Relaxed structures from a DFT study of C on Se's site in MgZn3Se4 (P-43m)

They can include metastable forms and reference structures, such as a clean host or a free molecule. Learned potentials proposed many of the starting structures, and made any amorphous part.

A periodic cell (CMg6Se23Zn18, charge +3, atomic moments summing to 0.6 μB), relaxed in r2SCAN:
48
Lattice="-5.7376 -5.7376 5.7376 -5.7376 5.7376 5.7376 -5.7376 0 -11.4751" pbc="T T T"
Se -7.22 1.386 -7.332
Zn -8.335 -2.416 -6.168
Zn -8.963 2.563 -6.159
Mg -5.752 0.031 -5.685
Se -7.286 -1.444 -4.265
Se -10.036 1.52 -4.307
Zn -11.458 2.969 -2.96
Zn -8.672 0.04 -2.897
Zn -5.742 -2.792 -2.844
Zn -2.865 0.032 -2.83
Zn -11.872 -2.434 -2.526
Zn -5.507 2.602 -2.49
Se -12.971 1.575 -1.595
Se -4.32 -1.369 -1.467
Se -10.037 4.348 -1.504
Se -7.254 -4.062 -1.368
Se -10.106 -1.317 -1.407
Se -7.327 1.486 -1.425
Mg -5.83 0.016 0.02
Zn -8.685 2.934 0.046
Zn -8.72 -2.735 0.085
Mg -11.633 0.246 0.058
Se -12.658 -2.161 1.154
Se -1.521 -1.431 1.444
Se -4.359 1.544 1.411
Se -10.006 -4.259 1.503
Se -7.296 -1.387 1.506
C -13.206 -0.54 1.531
Se -10.071 1.549 1.511
Se -7.273 4.338 1.456
Zn -2.998 0.033 2.701
Zn -5.798 -2.795 2.812
Zn -5.826 2.913 2.795
Zn -8.643 0.09 2.879
Zn -14.094 -0.042 3.212
Se -4.377 -1.339 4.2
Se -7.253 -4.132 4.261
Se -10.064 -1.352 4.298
Se -7.247 1.559 4.255
Mg -6.041 5.546 5.435
Zn -8.699 -2.802 5.74
Mg -5.824 0.086 5.726
Zn -8.674 2.927 5.679
Mg -11.551 0.1 5.774
Se -7.281 -1.391 7.169
Se -10.075 1.591 7.168
Zn -8.67 0.149 8.473
Se -10.011 -1.382 9.891

A periodic cell (CMg6Se23Zn18, charge +4), relaxed in HSE06 with forces of up to 0.21 eV/Å left:
48
Lattice="-5.7376 -5.7376 5.7376 -5.7376 5.7376 5.7376 -5.7376 0 -11.4751" pbc="T T T"
Se -7.163 1.27 -7.433
Zn -8.29 -2.479 -6.129
Zn -8.504 2.419 -5.856
Mg -5.725 0.022 -5.694
Se -7.247 -1.44 -4.279
Se -10.038 1.47 -4.316
Zn -11.388 3.001 -2.966
Zn -5.775 -2.84 -2.89
Zn -8.64 0.04 -2.917
Zn -2.971 0.037 -2.825
Zn -5.665 2.747 -2.606
Zn -11.889 -2.475 -2.534
Se -9.982 -1.502 -1.535
Se -4.381 -1.411 -1.489
Se -12.81 1.554 -1.533
Se -10.024 4.335 -1.471
Se -7.25 -4.155 -1.432
Se -7.333 1.479 -1.441
Se -15.191 -0.842 -0.239
Mg -11.289 0.105 -0.107
Mg -5.839 0.007 -0.013
Zn -8.675 2.918 0.024
Zn -8.666 -2.844 0.09
Mg -0.379 0.069 0.067
Se -12.693 -1.796 1.18
C -14.169 -0.632 1.257
Se -10.082 -4.221 1.507
Se -1.601 -1.535 1.458
Se -7.291 -1.41 1.482
Se -10.041 1.518 1.495
Se -4.374 1.507 1.458
Se -7.309 4.355 1.484
Zn -6.213 2.547 2.56
Zn -3.071 -0.071 2.748
Zn -5.864 -2.818 2.845
Zn -8.694 0.006 2.872
Zn -14.323 0.106 3.075
Se -7.31 -4.176 4.28
Se -4.391 -1.458 4.259
Se -10.082 -1.39 4.31
Se -7.318 1.438 4.338
Zn -8.759 -2.82 5.729
Mg -11.574 0.024 5.742
Mg -5.789 0.004 5.745
Zn -8.771 2.903 5.651
Se -7.353 -1.398 7.199
Se -10.161 1.545 7.174
Zn -8.388 0.472 8.274

A periodic cell (CMg6Se23Zn18, charge +3, net moment 1 μB), relaxed in HSE06 with forces of up to 0.14 eV/Å left:
48
Lattice="-5.7376 -5.7376 5.7376 -5.7376 5.7376 5.7376 -5.7376 0 -11.4751" pbc="T T T"
Se -7.19 1.273 -7.391
Zn -8.261 -2.478 -6.093
Zn -8.554 2.492 -5.853
Mg -5.699 0.028 -5.709
Se -7.208 -1.414 -4.256
Se -10.045 1.467 -4.316
Zn -11.353 3.039 -2.982
Zn -5.764 -2.858 -2.866
Zn -8.632 0.06 -2.914
Zn -2.998 0.052 -2.794
Zn -14.276 0.281 -2.785
Zn -5.747 2.831 -2.684
Zn -11.877 -2.503 -2.526
Se -7.264 -4.207 -1.471
Se -9.973 -1.483 -1.546
Se -12.729 1.632 -1.529
Se -9.976 4.387 -1.51
Se -4.356 -1.454 -1.439
Se -7.314 1.493 -1.436
Se -15.156 -0.861 -0.558
Mg -0.335 -0.102 -0.121
Mg -11.341 0.09 -0.076
Zn -8.664 -2.86 0.049
Mg -5.842 -0.003 -0.013
Zn -8.681 2.938 0.002
C -14.121 -0.41 1.014
Se -12.703 -1.747 1.1
Se -10.084 -4.205 1.518
Se -1.584 -1.504 1.46
Se -7.285 -1.439 1.481
Se -10.023 1.522 1.489
Se -4.39 1.496 1.48
Se -7.32 4.366 1.503
Zn -6.236 2.541 2.57
Zn -5.846 -2.848 2.849
Zn -3.064 -0.067 2.781
Zn -8.699 -0.013 2.872
Zn -14.35 0.132 2.884
Se -7.319 -4.169 4.311
Se -4.391 -1.47 4.298
Se -10.094 -1.404 4.317
Se -7.324 1.42 4.355
Zn -8.754 -2.807 5.78
Mg -11.564 0.042 5.761
Mg -5.821 -0.018 5.801
Zn -8.763 2.842 5.752
Se -7.394 -1.375 7.276
Se -10.109 1.459 7.283

A periodic cell (CMg6Se23Zn18, charge +2, net moment 2 μB), relaxed in HSE06 with forces of up to 0.14 eV/Å left:
48
Lattice="-5.7376 -5.7376 5.7376 -5.7376 5.7376 5.7376 -5.7376 0 -11.4751" pbc="T T T"
Se -7.383 1.471 -7.145
Zn -8.24 -2.507 -6.152
Mg -11.506 -0.026 -5.666
Zn -8.67 2.974 -5.731
Mg -5.824 0.226 -5.623
Mg -11.425 -5.644 -5.426
Se -7.16 -1.469 -4.292
Se -9.998 1.496 -4.274
Se -12.823 -1.612 -4.177
C -10.434 -5.095 -3.346
Zn -11.703 2.788 -3.177
Zn -14.316 -0.096 -2.889
Zn -8.648 -0.021 -2.883
Zn -11.423 -3.22 -2.835
Zn -2.811 0.032 -2.773
Se -10.458 4.961 -2.148
Se -9.971 -1.624 -1.586
Se -7.109 -4.207 -1.492
Se -4.27 -1.448 -1.499
Se -12.862 1.435 -1.516
Se -7.191 1.469 -1.535
Se -15.793 -1.312 -1.344
Mg -11.352 -0.087 -0.117
Zn -8.546 -2.843 -0.002
Mg -5.705 0.01 -0.009
Zn -8.212 2.549 0.342
Se -12.88 -1.424 1.416
Se -1.671 -1.433 1.384
Se -9.978 1.393 1.443
Se -9.917 -4.239 1.499
Se -7.14 -1.485 1.461
Se -4.328 1.551 1.483
Se -7.158 4.332 1.508
Zn -14.059 0.269 2.641
Zn -5.736 -2.975 2.845
Zn -11.368 2.88 2.824
Zn -11.399 -2.82 2.874
Zn -8.532 -0.051 2.892
Zn -3.014 0.031 2.855
Zn -5.712 2.942 2.985
Se -9.943 -1.48 4.288
Se -4.352 -1.482 4.267
Se -7.179 1.453 4.289
Se -7.115 -4.294 4.385
Mg -11.425 -0.02 5.702
Zn -8.685 2.809 5.66
Zn -8.557 -2.872 5.775
Se -9.967 1.401 7.207

A periodic cell (CMg6Se23Zn18, charge +1, net moment 1 μB), relaxed in HSE06:
48
Lattice="-5.7376 -5.7376 5.7376 -5.7376 5.7376 5.7376 -5.7376 0 -11.4751" pbc="T T T"
Se -7.301 1.44 -7.155
Se -10.056 -1.587 -7.102
Zn -8.741 -3.271 -5.754
Mg -5.778 -0.088 -5.729
Mg -11.457 -0.018 -5.697
Zn -8.462 2.908 -5.525
Mg -11.609 -5.394 -5.406
Se -7.338 -1.603 -4.381
Se -4.264 1.37 -4.275
Se -9.995 1.499 -4.293
Zn -8.58 -0.03 -2.967
Zn -5.824 -2.878 -2.915
Zn -11.371 3.004 -2.916
Zn -2.896 -0.037 -2.814
Zn -14.279 0.271 -2.848
Zn -5.648 2.752 -2.802
Zn -11.873 -2.507 -2.474
Se -7.319 -4.332 -1.629
Se -9.939 4.416 -1.565
Se -9.962 -1.496 -1.499
Se -4.334 -1.489 -1.484
Se -7.232 1.422 -1.479
Se -12.717 1.565 -1.537
Se -15.263 -0.707 -0.72
Zn -8.636 2.921 -0.107
Zn -8.61 -2.991 -0.035
Mg -11.377 0.034 -0.009
Mg -5.785 -0.044 -0.003
C -15.154 0.676 0.664
Se -7.276 -1.503 1.445
Se -7.23 4.324 1.425
Se -12.68 -1.506 1.538
Se -1.509 -1.405 1.491
Se -4.307 1.429 1.518
Se -9.972 1.535 1.455
Zn -14.446 0.006 2.45
Zn -6.153 2.537 2.564
Zn -8.668 -0.028 2.844
Zn -5.808 -2.842 2.885
Zn -2.983 -0.104 2.965
Se -7.256 -4.243 4.324
Se -10.03 -1.463 4.302
Se -7.273 1.42 4.346
Mg -11.535 0.065 5.647
Zn -8.671 2.922 5.749
Zn -8.69 -2.858 5.759
Se -7.323 -1.408 7.244
Se -10.076 1.503 7.198

A periodic cell (CMg6Se23Zn18, net moment 2 μB), relaxed in HSE06:
48
Lattice="-5.7376 -5.7376 5.7376 -5.7376 5.7376 5.7376 -5.7376 0 -11.4751" pbc="T T T"
Se -7.172 -1.41 -9.997
Zn -8.627 -0.067 -8.519
Se -7.211 1.469 -7.219
Se -9.983 -1.606 -7.081
Mg -5.765 -0.021 -5.753
Zn -8.614 2.884 -5.76
Mg -11.481 -0.043 -5.724
Mg -11.363 -5.537 -5.537
Zn -8.669 -3.181 -5.513
Se -7.235 -1.533 -4.3
Se -10.014 1.466 -4.278
C -9.998 -4.161 -4.195
Se -12.92 -1.528 -4.238
Zn -11.378 -3.14 -3.068
Zn -14.323 -0.029 -2.861
Zn -8.621 -0.039 -2.891
Zn -11.474 2.89 -2.863
Zn -2.857 0.015 -2.848
Se -10.031 -1.57 -1.564
Se -9.986 4.4 -1.591
Se -7.231 -4.25 -1.538
Se -4.272 -1.45 -1.454
Se -12.941 1.462 -1.454
Se -7.223 1.464 -1.496
Se -15.783 -1.373 -1.384
Mg -11.427 -0.044 -0.082
Zn -8.604 2.937 -0.073
Zn -8.621 -2.869 -0.019
Mg -5.747 0.029 0.018
Se -12.959 -1.411 1.421
Se -9.993 1.49 1.399
Se -10.023 -4.275 1.468
Se -7.199 -1.485 1.466
Se -4.277 1.463 1.534
Se -7.201 4.298 1.454
Zn -14.396 0.222 2.62
Zn -8.607 0.02 2.84
Zn -11.447 2.886 2.849
Zn -5.725 -2.887 2.89
Zn -11.501 -2.844 2.85
Zn -5.742 2.913 2.908
Se -7.18 -4.276 4.328
Se -10.012 -1.463 4.255
Se -7.197 1.462 4.277
Mg -11.484 0.026 5.699
Zn -8.579 2.893 5.742
Zn -8.622 -2.866 5.759
Se -9.986 1.466 7.194

A periodic cell (CMg6Se23Zn18, charge -2), relaxed in HSE06:
48
Lattice="-5.7376 -5.7376 5.7376 -5.7376 5.7376 5.7376 -5.7376 0 -11.4751" pbc="T T T"
Se -7.162 -1.43 -10.033
Zn -8.569 -0.03 -8.551
Se -9.972 -1.501 -7.161
Se -7.16 1.499 -7.243
Mg -5.774 -0.027 -5.762
Zn -8.564 2.875 -5.762
Mg -11.462 -0.027 -5.733
Mg -11.239 -5.517 -5.507
Zn -8.905 -3.189 -5.416
C -10.047 -4.314 -4.311
Se -7.24 -1.497 -4.296
Se -10.004 1.477 -4.27
Se -12.893 -1.501 -4.246
Zn -11.156 -3.18 -3.181
Zn -5.787 -2.855 -2.867
Zn -8.608 -0.039 -2.871
Zn -2.85 0.027 -2.857
Zn -14.288 -0.03 -2.844
Zn -11.497 2.874 -2.832
Se -7.238 -4.293 -1.506
Se -10.033 -1.498 -1.504
Se -4.266 -1.462 -1.467
Se -7.201 1.474 -1.47
Se -9.989 4.315 -1.508
Se -15.766 -1.429 -1.431
Se -12.98 1.497 -1.43
Zn -8.602 -2.858 -0.052
Mg -11.503 -0.03 -0.042
Mg -5.728 0.017 0.01
Zn -8.639 2.901 -0.038
Se -10.023 1.474 1.449
Se -10.012 -4.27 1.456
Se -7.197 -1.471 1.47
Se -12.983 -1.423 1.486
Se -4.252 1.47 1.483
Se -7.201 4.276 1.461
Zn -14.666 0.296 2.558
Zn -11.504 -2.837 2.826
Zn -5.711 -2.857 2.912
Zn -8.612 0.014 2.855
Zn -5.707 2.898 2.888
Se -7.162 -4.297 4.303
Se -10.003 -1.467 4.269
Se -7.198 1.472 4.269
Zn -8.554 -2.854 5.746
Mg -11.489 0.033 5.712
Zn -8.578 2.894 5.764
Se -9.993 1.46 7.206

A periodic cell (CMg6Se23Zn18, charge -1, net moment 1 μB), relaxed in HSE06 with forces of up to 0.18 eV/Å left:
48
Lattice="-5.7376 -5.7376 5.7376 -5.7376 5.7376 5.7376 -5.7376 0 -11.4751" pbc="T T T"
Se -7.127 -1.381 -10.027
Zn -8.594 -0.029 -8.55
Se -9.991 -1.519 -7.163
Se -7.176 1.483 -7.23
Zn -8.577 2.887 -5.753
Mg -11.474 -0.024 -5.736
Mg -5.782 -0.047 -5.745
Mg -11.237 -5.462 -5.49
Zn -8.863 -3.173 -5.536
Se -12.899 -1.518 -4.253
Se -7.275 -1.547 -4.312
Se -10.01 1.474 -4.277
C -9.935 -4.216 -4.203
Zn -11.271 -3.183 -3.141
Zn -5.772 -2.872 -2.882
Zn -8.621 -0.051 -2.89
Zn -14.298 -0.033 -2.863
Zn -2.845 0.019 -2.842
Zn -11.484 2.887 -2.84
Se -10.046 -1.555 -1.553
Se -7.256 -4.303 -1.53
Se -4.277 -1.459 -1.469
Se -12.972 1.483 -1.451
Se -7.216 1.453 -1.484
Se -9.986 4.323 -1.507
Se -15.77 -1.374 -1.384
Mg -11.487 -0.053 -0.068
Zn -8.617 -2.879 -0.05
Mg -5.737 0.02 0.017
Zn -8.622 2.893 -0.039
Se -10.023 1.461 1.426
Se -10.018 -4.286 1.46
Se -7.214 -1.48 1.455
Se -12.974 -1.423 1.477
Se -4.266 1.479 1.504
Se -7.198 4.29 1.461
Zn -14.588 0.233 2.61
Zn -11.505 -2.856 2.838
Zn -5.724 -2.865 2.882
Zn -8.611 0.015 2.85
Zn -5.719 2.926 2.91
Se -7.141 -4.289 4.333
Se -10.011 -1.467 4.259
Se -7.199 1.482 4.275
Zn -8.588 -2.856 5.743
Mg -11.486 0.032 5.702
Zn -8.566 2.919 5.756
Se -9.983 1.469 7.194

A periodic cell (CMg6Se23Zn18, charge +2), relaxed in HSE06 with forces of up to 0.14 eV/Å left:
48
Lattice="-5.7376 -5.7376 5.7376 -5.7376 5.7376 5.7376 -5.7376 0 -11.4751" pbc="T T T"
Se -10.06 -1.601 -7.099
Se -7.317 1.444 -7.149
Zn -8.71 -3.2 -5.761
Mg -5.776 -0.078 -5.729
Mg -11.48 -0.037 -5.703
Mg -11.742 -5.446 -5.443
Zn -8.449 2.802 -5.445
Se -7.33 -1.594 -4.382
Se -4.277 1.384 -4.28
Se -10.03 1.463 -4.264
Zn -5.813 -2.875 -2.921
Zn -8.572 -0.04 -2.948
Zn -14.267 0.338 -2.943
Zn -11.37 2.988 -2.89
Zn -2.917 -0.043 -2.838
Zn -5.643 2.765 -2.798
Zn -11.892 -2.488 -2.454
Se -7.314 -4.32 -1.627
Se -9.946 4.418 -1.573
Se -9.956 -1.521 -1.509
Se -4.339 -1.483 -1.493
Se -7.234 1.438 -1.492
Se -12.723 1.54 -1.517
Se -15.18 -0.631 -0.648
Zn -8.62 2.93 -0.105
Zn -8.609 -2.995 -0.022
Mg -11.31 0.024 -0.011
Mg -5.795 -0.043 -0.016
C -15.014 0.664 0.651
Se -7.281 -1.494 1.439
Se -7.224 4.327 1.428
Se -12.687 -1.496 1.513
Se -1.527 -1.444 1.524
Se -4.314 1.416 1.514
Se -9.958 1.549 1.455
Zn -14.412 -0.001 2.523
Zn -6.163 2.523 2.545
Zn -8.666 -0.025 2.847
Zn -5.82 -2.824 2.868
Zn -3.003 -0.094 2.974
Se -7.27 -4.231 4.297
Se -10.028 -1.461 4.298
Se -7.267 1.421 4.341
Mg -11.539 0.051 5.636
Zn -8.679 2.92 5.712
Zn -8.717 -2.865 5.761
Se -10.098 1.529 7.175
Se -7.348 -1.414 7.252

A periodic cell (CMg6Se23Zn18, charge +4), relaxed in DD-RSH-CAM:
48
Lattice="-5.7376 -5.7376 5.7376 -5.7376 5.7376 5.7376 -5.7376 0 -11.4751" pbc="T T T"
Se -7.147 1.243 -7.443
Zn -8.292 -2.507 -6.115
Zn -8.507 2.424 -5.885
Mg -5.721 0.02 -5.693
Se -7.235 -1.432 -4.286
Se -10.039 1.462 -4.335
Zn -11.385 2.987 -2.967
Zn -5.769 -2.832 -2.888
Zn -8.632 0.042 -2.92
Zn -2.979 0.053 -2.83
Zn -5.681 2.764 -2.614
Zn -11.877 -2.491 -2.538
Se -9.975 -1.498 -1.537
Se -4.382 -1.398 -1.482
Se -12.799 1.528 -1.523
Se -10.034 4.34 -1.469
Se -7.233 -4.165 -1.429
Se -7.33 1.484 -1.429
Se -15.225 -0.824 -0.255
Mg -11.263 0.106 -0.111
Mg -5.84 0.009 -0.016
Zn -8.674 2.931 0.03
Zn -8.652 -2.839 0.086
Mg -0.404 0.057 0.073
Se -12.713 -1.758 1.16
C -14.193 -0.623 1.226
Se -10.097 -4.208 1.492
Se -1.602 -1.547 1.463
Se -7.277 -1.401 1.481
Se -10.038 1.516 1.499
Se -4.378 1.502 1.453
Se -7.301 4.373 1.487
Zn -6.196 2.57 2.576
Zn -5.862 -2.821 2.85
Zn -3.08 -0.082 2.752
Zn -8.683 0.009 2.883
Zn -14.344 0.12 3.077
Se -7.305 -4.181 4.287
Se -4.393 -1.47 4.279
Se -10.095 -1.379 4.314
Se -7.3 1.445 4.352
Zn -8.761 -2.819 5.728
Mg -11.572 0.025 5.745
Mg -5.79 -0.004 5.745
Zn -8.78 2.897 5.656
Se -7.335 -1.413 7.19
Se -10.165 1.532 7.183
Zn -8.399 0.438 8.293

A periodic cell (CMg6Se23Zn18, charge +3, net moment 1 μB), relaxed in DD-RSH-CAM:
48
Lattice="-5.7376 -5.7376 5.7376 -5.7376 5.7376 5.7376 -5.7376 0 -11.4751" pbc="T T T"
Se -7.172 1.252 -7.396
Zn -8.264 -2.514 -6.077
Zn -8.555 2.498 -5.876
Mg -5.695 0.028 -5.705
Se -7.193 -1.411 -4.263
Se -10.043 1.458 -4.329
Zn -11.349 3.024 -2.982
Zn -5.758 -2.853 -2.864
Zn -8.62 0.06 -2.917
Zn -3.006 0.067 -2.799
Zn -14.286 0.263 -2.782
Zn -5.773 2.858 -2.704
Zn -11.866 -2.517 -2.535
Se -9.959 -1.488 -1.553
Se -7.25 -4.219 -1.468
Se -12.717 1.604 -1.521
Se -9.987 4.389 -1.501
Se -4.355 -1.444 -1.431
Se -7.309 1.5 -1.426
Se -15.2 -0.857 -0.563
Mg -0.36 -0.108 -0.116
Mg -11.3 0.087 -0.089
Zn -8.649 -2.859 0.048
Mg -5.838 -0.001 -0.018
Zn -8.676 2.952 0.01
C -14.161 -0.395 0.993
Se -12.726 -1.696 1.076
Se -10.099 -4.193 1.505
Se -1.583 -1.513 1.465
Se -7.27 -1.426 1.479
Se -10.018 1.517 1.49
Se -4.393 1.487 1.474
Se -7.306 4.385 1.509
Zn -6.221 2.557 2.584
Zn -3.07 -0.08 2.788
Zn -5.847 -2.849 2.856
Zn -8.692 -0.013 2.885
Zn -14.374 0.142 2.89
Se -7.317 -4.175 4.318
Se -4.394 -1.483 4.32
Se -10.11 -1.396 4.322
Se -7.307 1.422 4.367
Zn -8.757 -2.805 5.78
Mg -11.562 0.044 5.764
Mg -5.821 -0.023 5.803
Zn -8.766 2.838 5.754
Se -7.384 -1.38 7.268
Se -10.114 1.451 7.284

A periodic cell (CMg6Se23Zn18, charge +2, net moment 2 μB), relaxed in DD-RSH-CAM with forces of up to 0.34 eV/Å left:
48
Lattice="-5.7376 -5.7376 5.7376 -5.7376 5.7376 5.7376 -5.7376 0 -11.4751" pbc="T T T"
Mg -5.712 0.076 -11.178
Se -7.38 1.458 -7.136
Zn -8.251 -2.516 -6.143
Mg -11.508 -0.017 -5.676
Mg -5.804 0.206 -5.654
Zn -8.683 2.965 -5.731
Se -7.142 -1.461 -4.308
Se -10.012 1.486 -4.275
Se -12.832 -1.59 -4.197
C -10.463 -5.135 -3.352
Zn -11.68 2.808 -3.14
Zn -14.312 -0.087 -2.877
Zn -8.636 -0.026 -2.898
Zn -11.46 -3.181 -2.831
Zn -2.816 0.04 -2.774
Se -10.403 4.947 -2.122
Se -9.964 -1.627 -1.592
Se -7.093 -4.207 -1.479
Se -4.273 -1.436 -1.486
Se -12.851 1.426 -1.494
Se -7.186 1.466 -1.534
Se -15.802 -1.301 -1.336
Mg -11.334 -0.09 -0.125
Zn -8.544 -2.846 0.005
Mg -5.711 0.015 -0.01
Zn -8.226 2.576 0.318
Se -12.855 -1.442 1.384
Se -1.666 -1.432 1.398
Se -9.985 1.4 1.424
Se -9.929 -4.251 1.481
Se -7.132 -1.474 1.458
Se -4.35 1.548 1.477
Se -7.162 4.349 1.496
Zn -14.012 0.198 2.688
Zn -5.735 -2.971 2.849
Zn -11.365 2.889 2.821
Zn -11.399 -2.828 2.868
Zn -8.537 -0.043 2.884
Zn -3.025 0.034 2.856
Zn -5.721 2.957 2.981
Se -9.954 -1.468 4.288
Se -4.362 -1.478 4.282
Se -7.176 1.456 4.291
Se -7.113 -4.295 4.395
Mg -11.42 -0.017 5.709
Zn -8.685 2.814 5.668
Zn -8.575 -2.87 5.772
Se -9.976 1.393 7.206

A periodic cell (CMg6Se23Zn18, charge +1, net moment 1 μB), relaxed in DD-RSH-CAM with forces of up to 0.13 eV/Å left:
48
Lattice="-5.7376 -5.7376 5.7376 -5.7376 5.7376 5.7376 -5.7376 0 -11.4751" pbc="T T T"
Se -7.289 1.428 -7.156
Se -10.069 -1.581 -7.091
Zn -8.744 -3.266 -5.757
Mg -5.781 -0.088 -5.729
Mg -11.46 -0.019 -5.697
Zn -8.467 2.905 -5.533
Mg -11.615 -5.4 -5.415
Se -7.333 -1.598 -4.392
Se -4.274 1.359 -4.283
Se -10.006 1.489 -4.301
Zn -8.578 -0.028 -2.968
Zn -5.822 -2.876 -2.917
Zn -14.285 0.264 -2.851
Zn -11.373 3.003 -2.915
Zn -2.894 -0.036 -2.814
Zn -5.648 2.752 -2.801
Zn -11.862 -2.511 -2.478
Se -9.951 4.429 -1.557
Se -9.958 -1.486 -1.49
Se -4.341 -1.484 -1.477
Se -7.226 1.414 -1.468
Se -12.713 1.553 -1.528
Se -15.278 -0.705 -0.716
Zn -8.634 2.929 -0.109
Zn -8.61 -2.992 -0.032
Mg -11.37 0.036 -0.008
Mg -5.784 -0.046 -0.003
C -15.17 0.671 0.661
Se -7.271 -1.494 1.438
Se -9.971 1.533 1.448
Se -7.218 4.334 1.421
Se -12.673 -1.498 1.525
Se -1.504 -1.397 1.486
Se -4.311 1.417 1.511
Zn -14.443 0.006 2.456
Zn -6.136 2.554 2.58
Zn -8.668 -0.026 2.849
Zn -5.81 -2.842 2.883
Zn -2.985 -0.107 2.969
Se -13.05 1.399 4.115
Se -7.251 -4.247 4.331
Se -10.039 -1.454 4.311
Se -7.262 1.415 4.356
Mg -11.538 0.066 5.646
Zn -8.693 -2.858 5.761
Zn -8.669 2.921 5.75
Se -7.312 -1.408 7.234
Se -10.088 1.495 7.187

A periodic cell (CMg6Se23Zn18, net moment 2 μB), relaxed in DD-RSH-CAM:
48
Lattice="-5.7376 -5.7376 5.7376 -5.7376 5.7376 5.7376 -5.7376 0 -11.4751" pbc="T T T"
Se -7.172 -1.403 -9.997
Zn -8.638 -0.072 -8.509
Se -7.213 1.461 -7.205
Se -9.986 -1.609 -7.069
Mg -5.762 -0.021 -5.753
Zn -8.617 2.885 -5.757
Mg -11.478 -0.048 -5.722
Mg -11.384 -5.544 -5.543
Zn -8.649 -3.178 -5.521
Se -7.218 -1.527 -4.306
Se -10.022 1.461 -4.284
C -10.022 -4.176 -4.21
Se -12.928 -1.518 -4.246
Zn -11.412 -3.132 -3.06
Zn -14.325 -0.022 -2.865
Zn -8.62 -0.042 -2.894
Zn -11.471 2.893 -2.862
Zn -2.854 0.016 -2.847
Se -10.037 -1.577 -1.566
Se -9.987 4.413 -1.59
Se -7.216 -4.257 -1.531
Se -12.925 1.453 -1.45
Se -7.219 1.455 -1.488
Se -15.787 -1.357 -1.374
Se -4.274 -1.441 -1.443
Mg -11.417 -0.05 -0.089
Zn -8.606 2.945 -0.078
Zn -8.62 -2.875 -0.018
Mg -5.747 0.031 0.02
Se -12.944 -1.406 1.409
Se -9.998 1.483 1.384
Se -7.194 4.305 1.448
Se -10.032 -4.282 1.465
Se -7.193 -1.477 1.459
Se -4.287 1.457 1.536
Zn -14.379 0.214 2.621
Zn -8.606 0.023 2.839
Zn -5.724 -2.884 2.887
Zn -11.503 -2.845 2.852
Zn -11.437 2.886 2.851
Zn -5.742 2.921 2.912
Se -7.176 -4.277 4.334
Se -10.019 -1.454 4.259
Se -7.183 1.452 4.285
Mg -11.484 0.027 5.699
Zn -8.573 2.893 5.741
Zn -8.633 -2.868 5.759
Se -9.994 1.463 7.184

A periodic cell (CMg6Se23Zn18, charge -2), relaxed in DD-RSH-CAM:
48
Lattice="-5.7376 -5.7376 5.7376 -5.7376 5.7376 5.7376 -5.7376 0 -11.4751" pbc="T T T"
Se -7.156 -1.422 -10.043
Zn -8.565 -0.027 -8.551
Se -9.974 -1.492 -7.154
Se -7.152 1.499 -7.235
Mg -5.774 -0.027 -5.766
Zn -8.565 2.88 -5.761
Mg -11.46 -0.029 -5.732
Mg -11.239 -5.517 -5.507
Zn -8.904 -3.187 -5.42
C -10.053 -4.32 -4.318
Se -7.234 -1.49 -4.31
Se -10.011 1.471 -4.278
Se -12.887 -1.492 -4.247
Zn -11.16 -3.177 -3.18
Zn -5.79 -2.857 -2.87
Zn -8.61 -0.04 -2.873
Zn -2.85 0.027 -2.856
Zn -14.29 -0.028 -2.84
Zn -11.496 2.878 -2.833
Se -7.232 -4.306 -1.5
Se -10.046 -1.492 -1.498
Se -4.275 -1.457 -1.461
Se -7.194 1.464 -1.463
Se -9.991 4.323 -1.502
Se -15.776 -1.421 -1.424
Se -12.972 1.496 -1.423
Zn -8.605 -2.86 -0.054
Mg -11.507 -0.03 -0.042
Mg -5.728 0.016 0.011
Zn -8.638 2.901 -0.039
Se -10.021 -4.278 1.449
Se -10.031 1.465 1.44
Se -7.189 -1.466 1.463
Se -12.976 -1.414 1.484
Se -4.258 1.462 1.477
Se -7.193 4.282 1.454
Zn -14.663 0.295 2.56
Zn -11.504 -2.837 2.827
Zn -5.709 -2.859 2.915
Zn -8.612 0.013 2.854
Zn -5.707 2.898 2.889
Se -7.155 -4.308 4.31
Se -10.009 -1.462 4.278
Se -7.19 1.462 4.277
Zn -8.551 -2.856 5.748
Mg -11.489 0.03 5.712
Zn -8.578 2.894 5.764
Se -10.001 1.452 7.199

A periodic cell (CMg6Se23Zn18, charge -1, net moment 1 μB), relaxed in DD-RSH-CAM with forces of up to 0.26 eV/Å left:
48
Lattice="-5.7376 -5.7376 5.7376 -5.7376 5.7376 5.7376 -5.7376 0 -11.4751" pbc="T T T"
Se -7.116 -1.368 -10.035
Zn -8.593 -0.028 -8.549
Se -9.995 -1.511 -7.156
Se -7.169 1.477 -7.22
Zn -8.578 2.889 -5.752
Mg -11.473 -0.026 -5.736
Mg -5.783 -0.048 -5.745
Mg -11.239 -5.46 -5.492
Zn -8.861 -3.173 -5.544
Se -12.892 -1.51 -4.258
Se -7.272 -1.542 -4.324
Se -10.018 1.467 -4.284
C -9.943 -4.226 -4.211
Zn -11.279 -3.183 -3.14
Zn -5.773 -2.871 -2.884
Zn -8.622 -0.052 -2.89
Zn -14.299 -0.031 -2.862
Zn -2.844 0.02 -2.841
Zn -11.483 2.89 -2.841
Se -10.058 -1.552 -1.55
Se -7.249 -4.311 -1.523
Se -4.285 -1.453 -1.461
Se -7.209 1.444 -1.477
Se -9.992 4.331 -1.499
Se -15.778 -1.361 -1.372
Se -12.962 1.477 -1.446
Zn -8.62 -2.88 -0.051
Mg -11.486 -0.055 -0.07
Mg -5.737 0.02 0.017
Zn -8.621 2.893 -0.039
Se -7.207 -1.474 1.448
Se -10.031 1.452 1.417
Se -10.026 -4.295 1.453
Se -12.966 -1.415 1.471
Se -4.274 1.472 1.499
Se -7.19 4.297 1.455
Zn -14.583 0.228 2.614
Zn -11.505 -2.856 2.839
Zn -8.611 0.016 2.85
Zn -5.724 -2.865 2.882
Zn -5.718 2.929 2.914
Se -7.132 -4.296 4.342
Se -10.018 -1.461 4.266
Se -7.191 1.474 4.283
Zn -8.588 -2.857 5.744
Mg -11.486 0.031 5.701
Zn -8.562 2.921 5.757
Se -9.989 1.461 7.185
